Computed values

Within DFT-r2SCAN, a neutral Ge-on-Si antisite in Ge4Si (space group C2/m) (30-atom cell, Si-rich) is found to have a ΔE_f of -0.03 eV.